Computed values

Si4C3Ge in Amm2, [001] axis strained uniaxially by +2%
functional: r2SCAN
d_max from Ge to its first coordination shell: 2.234 angstrom
avg. transverse strain εT: -0.485 %

Th3Al2 in P4/mbm, biaxial ε∥ = +3%, (001) plane
functional: PBEsol
electronic DOS in a window of about ±0.2 eV centered on the Fermi energy: 1.181 states/eV per atom
elastic strain energy: 19.19 meV per atom
⟨σ∥⟩ (tension positive): 3.796 GPa

Hf2SSe2Te in P3m1, biaxial ε∥ = +2.4%, (0001) plane
functional: PBE+D3(BJ)
volume: 25.4 Å^3/atom

TaW3S2Se6 in Pm
functional: GFN1-xTB (tight binding)
volume: 18.0 Å^3/atom